First-principles data

With transition-state theory on HSE06//r2SCAN+rVV10 with r2SCAN+rVV10's prefactor, we obtain for a Pt adatom on bare GaN(10-10) (remark: the same calculation in r2SCAN+rVV10 missed its lab check on barriers) a hopping rate per path in the second easiest direction at 25 °C of 8.6e-17 s⁻¹, a hopping rate per path in the second easiest direction at 100 °C of 4.4e-11 s⁻¹, a hopping rate per path in the second easiest direction at 250 °C of 0.00015 s⁻¹ and a hopping rate per path in the second easiest direction at 400 °C of 0.60 s⁻¹.